First-principles data

a Zn10Ni3O16(001) slab in C2/m (spin polarization neglected) was studied in r2SCAN+U (remark: may be polar), where its surface energy per unit area equals 1.43 J m⁻².
Within HSE, Na2Si3B12 in P42/mmc is found to have a computed E_gap of 0.51 eV.